First-principles data

compound; space group; system; method; remark; result
cubic Y2O3; Ia-3; Al on Y's site next to Hf on Y's site, charge 0, spin 1/2, on the Y site with 6 O at a mean 2.28 Å and the Y site with 6 O at a mean 2.28 Å, about C1 symmetry, nucleus: Y with 6 O at 2.24 to 2.52 Å, with the most spin; r2SCAN on HSE06 geometries; "hardly checked against measurements for such a metal; the orbital term is left out, and may be large; the isotropic part lacks core polarization"; "A_iso(⁸⁹Y) -58.7 MHz; ⁸⁹Y dipolar hyperfine coupling constant T (A∥ = A_iso + 2T) -2.08 MHz"
amorphous mixed oxide of indium, gallium and zinc in the atomic proportions 1:1:2; -; "O atom (bonded to 2 In and 2 Zn; 2.74 Å from the defect) at an O vacancy with one H 3.1 Å away (charge -1; as H on metal; the missing O was bonded to 1 In, 1 Ga and 2 Zn; the metals nearest to the vacant site are In at 1.7 Å, In at 2.1 Å, Zn at 2.2 Å, Ga at 2.7 Å and Zn at 3.2 Å)"; LAK on r2SCAN geometries; "such values missed their lab check; a learned potential made the glass; metals trap two of the electrons, and in HSE06 such forms are almost never as stable as charge +1; includes a lasting rearrangement of the glass"; oxygen-17 quadrupolar coupling C_Q -2.66 MHz
gaseous Te(NHMe)(NEtMe)⁺; -; doublet, cation of: (ethylmethylamido)(methylamido)tellurium; ωB97X-D3(BJ); the ion is at best metastable; "Hirshfeld atomic charge of Te 0.56 e; Hirshfeld charge of the NHMe ligand 0.08 e; NMeEt ligand charge (Hirshfeld) 0.36 e; net Hirshfeld spin population at the Te site 0.41; Hirshfeld-partitioned spin population on N(H)CH3 0.03; Hirshfeld spin population (Nα − Nβ) of the N(Et)Me group 0.56"
CH₂CHCHCHCHCH ring adsorbed on Pt(111); -; -; rev-vdW-DF2; -; "total net Bader charge summed over the adsorbate atoms 0.14 e; ΔΦ (after minus before adsorption) at one adsorbate per 1.29 nm² -1.06 eV; top harmonic vibrational frequency of the adsorbed species 3056 cm⁻¹"
reaction Al(CH3)3* → Al(CH3)2* + CH3* on Al-terminated RuAl(100) precovered with 1.2 (EtCp) per nm²; -; cell cross-section 1.61 nm^2; RPBE//rev-vdW-DF2; "the barrier may be too high, as the path starts above the reactants' lowest state; the saddle has no imaginary mode on a rigid slab; the layer rearranges into a higher form than its reference, and a lower one may exist; the search may have missed a lower arrangement of the layer; the clean surface's cell may differ in width"; transition-state destabilization relative to the clean surface, both energies referenced to the gas (positive = less stable) 0.25 eV
(001)-oriented monoclinic HfO₂ on amorphous SiO₂; -; "O atom (bonded to 2 Hf at 1.92 to 1.97 Å with an angle of 109°; 3.2 Å from the defect's centre; 0.3 Å into the monoclinic HfO2 from the interface) at an O vacancy (charge -2; 3.5 Å into the monoclinic HfO2 from the interface) in a stack"; HSE06 ΔSCF; "atoms' shifts narrowly missed their lab check; one small model of the interface"; O 1s CLS vs. the average BE in the defect-free m-HfO₂ interior -1.88 eV
amorphous mixed oxide of indium, gallium and zinc in the atomic proportions 1:4:1; -; "O atom (bonded to 2 Ga and 1 Zn; 3.94 Å from the defect) at an O vacancy holding one H (charge -1; as H on metal; the missing O was bonded to 1 In and 2 Ga; nearest metals In at 1.7 Å, Ga at 1.9 Å, Ga at 1.9 Å, Ga at 3.2 Å and Ga at 3.6 Å)"; r2SCAN; "not checked against measurements; a learned potential made the glass; metals trap two of the electrons, and in HSE06 such forms are almost never as stable as charge +1; without the cell's charged background, about 0.2 eV higher per unit of positive charge; with the core hole its sign may differ"; "O 1s binding energy shift in the initial-state approximation, relative to the O mean in the pristine film -0.36 eV; initial-state O 1s core-level shift (CLS) from the same atom's binding energy in the pristine structure -0.21 eV"
gaseous MgCpI; -; -; ωB97X-D3(BJ); -; net dipole moment 2.95 D
sapphire (alumina); -; La(Al)-Hf(Al) pair, charge +2, spin 1/2, about C1 symmetry, nucleus: Al with 6 O at 1.78 to 2.03 Å, 1.97 Å from the atom with the most spin; HSE06; -; "²⁷Al CQ 5.34 MHz; asymmetry parameter η 0.83; Voronoi spin population of the atom -0.007 electrons; s-orbital spin population in the atom's PAW sphere -0.002 electrons; site-projected net spin of p character (PAW sphere) -0.003 electrons; d contribution to the site's PAW-sphere spin magnetisation -0.002 electrons"
RhAl; Pm-3m; V on Al's site; PBEsol on r2SCAN geometries; not checked against measurements; dissolution energy of V with elemental bulk V and Al as reference states 2.00 eV
gas-phase ligand-exchange reaction PtCl₂(CO)₂ + Al(C₂H₅)₃ → Pt(C₂H₅)Cl(CO)₂ + Al(C₂H₅)₂Cl; -; -; transition-state theory with Eckart tunneling on ωB97M-V//ωB97X-D3(BJ); "not checked against measurements; overstated, as the saddle lies below the reactants"; "common logarithm of the high-pressure limiting rate coefficient in cm³ molecule⁻¹ s⁻¹ at 100 °C -15.7; common logarithm of the high-pressure limiting rate coefficient in cm³ molecule⁻¹ s⁻¹ at 200 °C -15.8; common logarithm of the high-pressure limiting rate coefficient in cm³ molecule⁻¹ s⁻¹ at 300 °C -15.9; common logarithm of the high-pressure limiting rate coefficient in cm³ molecule⁻¹ s⁻¹ at 400 °C -15.9"
cleavage of the Hf–O bond by H₃PO₄ in water for the Hf(OH)₃-OHf(OH)₃ cluster model of HfO₂; -; 1 M etchant, no further explicit water, pathway beginning with the metal binding the incoming group; PBE0-D3(BJ)/SMD//B3LYP-D4; "this method missed its lab check; in ωB97M-V/SMD it lies below a neighboring minimum, so is no barrier from that side; includes the metal's uptake of water; the metal may hold too few waters; forms with a further bridge, which can be much lower, were left out"; "ΔG_TS1 relative to the sum of the isolated reactants (Hf–O bond making, T = 25 °C) -30.8 kJ/mol; Gibbs free energy of the second transition state (H transfer) relative to the separated reactants at 25 °C -37.3 kJ/mol; ΔG(TS3, H transfer) vs. separated reactants at 25 °C -62.0 kJ/mol"
the reaction N2H4* → 2 NH2* on Ir(211) precovered with 1.6 (MeCp) per nm²; -; 1.82 nm² cell; rev-vdW-DF2; not checked against measurements; surface reaction energy ΔE, each adsorbate in its own cell -2.48 eV
Si dangling bond with three C neighbors and an added S atom near the polar 4H-SiC/SiO₂ interface; -; d = 0.8 Å into 4H-SiC, interface 1: SiO₂/Si-face 4H-SiC(0001); TASK; "one site in one model; a lower structure may be missing; the passivant also bonds to other atoms; its rebonding leaves an atom further out short of a bond; the same calculation in HSE06 missed its lab check"; E(0/-1) − EV in terms of the 4H-SiC valence band edge 0.90 eV
2H-aluminum nitride; -; Nᵢ-Sc(Al) pair, charge +2, spin 1/2, about Cs symmetry, nucleus: N with 3 Al at 1.86 to 1.91 Å and 1 Sc at 2.02 Å, 2.8 Å from the atom with the most spin, mean of 2 alike; PBEsol on HSE06 geometries; -; "¹⁴N isotropic hyperfine coupling constant 1.33 MHz; axial part b of the ¹⁴N hyperfine interaction (A∥ = a_iso + 2b) 1.24 MHz; ¹⁴N NQCC -0.99 MHz; Voronoi spin population of the atom 0.021 electrons"
gas-phase protolysis Cu(acac)2 + CH3CH(CH3)OH → Cu(CH3CH(CH3)O)(acac) + Hacac; -; Hacac: acetylacetone (enol), acac: acetylacetonate; ωB97X-D3(BJ); -; "r(Cu–O) for the bond formed in the first product 1.77 angstrom; MBO(Cu–O) for the new bond in the first product 0.98; Cu Hirshfeld charge (first product) 0.62 e; r(H–O) for the bond formed in the second product 1.01 angstrom; Mayer bond order of the second product's new hydrogen–oxygen bond 0.86"
gaseous SbMe2(NiPr2); -; name: (diisopropylamido)dimethylantimony; G0W0@ωB97X-D3(BJ)//ωB97X-D3(BJ); -; ionization energy of occupied level 1, counted from the highest, degenerate levels grouped 7.7 eV
gaseous InH2(OEt); -; name: ethoxodihydridoindium; G0W0@ωB97X-D3(BJ)//ωB97X-D3(BJ); not checked against measurements; "ionization energy of occupied level 2, counted from the highest, degenerate levels grouped 11.2 eV; ionization energy of occupied level 3, counted from the highest, degenerate levels grouped 12.8 eV; ionization energy of occupied level 4, counted from the highest, degenerate levels grouped 13.1 eV; ionization energy of occupied level 5, counted from the highest, degenerate levels grouped 13.6 eV; ionization energy of occupied level 6, counted from the highest, degenerate levels grouped 14.4 eV; ionization energy of occupied level 7, counted from the highest, degenerate levels grouped 15.3 eV"
MFM capacitor at V = 0 (film: Pca21 HfO₂ (001), both electrodes: TiN (111) with Ti termination); -; 8 cation planes thick, rock-salt TiN strained to fit the film, abrupt single-domain model, polarization counted from cubic fluorite, with 1/2 O added and 1/2 H added for each outermost cation at its top interface, polarized away from the top interface, planes counted from the interface that the polarization points away from; r2SCAN+rVV10; not checked against measurements; polar cation–anion offset (out of plane, cation plane no. 7) 0.29 angstrom
2H-molybdenum ditelluride; P6₃/mmc; Ruᵢ; r2SCAN+rVV10; this charge state isn't settled; minimum Ru–Mo interatomic distance in charge state 0 2.61 angstrom
gaseous WHF2; -; name: difluorohydridotungsten; binary-encounter-Bethe (BEB) theory on G0W0 levels//ωB97X-D3(BJ); "not checked against measurements; a ground state's spin is unsure"; "σ_max (total electron-impact ionization) 8.09 Å²; position of the maximum in the electron ionisation cross-section 88 eV"
zinc-blende gallium arsenide; -; Ir(Ga), spin state with total moment 0 μB for defect charge +2 and 1 μB for defect charge +1; HSE06; "from an extrapolated curve; such barriers missed their lab check, and real ones can be far lower"; classical e⁻ capture barrier (CCD curve crossing, q_initial = +2) 1.75 eV
amorphous InGaO_x (In/Ga = 1/2); -; "Ga atom (bonded to 4 O; 3.80 Å from the defect) at an O vacancy holding two H (charge +2; as one H on metal and a hydroxyl; the missing O was bonded to 1 In and 2 Ga; nearest metals Ga at 1.9 Å, In at 2.2 Å, Ga at 2.5 Å, Ga at 2.8 Å and Ga at 3.6 Å)"; LAK on r2SCAN geometries; "such values missed their lab check; a learned potential made the glass"; quadrupole interaction constant C_Q of the ⁷¹Ga nucleus 20.6 MHz
a-Si₂N₂O whose surface holds 1.7 NH₂, 3.4 OH and 3.4 NH per nm²; -; "C atom (in C2HF3O2; bonded to 3 F and C) of reacted CF3COOH (inserted into a surface Si-N bond), adsorption density 0.85 nm⁻²"; r2SCAN+rVV10; "one small patch, and a learned potential made the glass; the surface is metastable, as it has a lower form; other products may be lower"; "shortest C-F bond distance 1.33 angstrom; maximum C–F bond length 1.35 angstrom; bonded C–C distance 1.58 angstrom; vertical distance above the highest heavy atom of the adsorbate-free surface 0.9 angstrom"